DFT results

ScHfMn4 (F-43m) | DFT (r2SCAN) | formation energy -0.13 eV per atom
Au8InGa2 (C2/m) | DFT (r2SCAN) | formation energy -0.11 eV per atom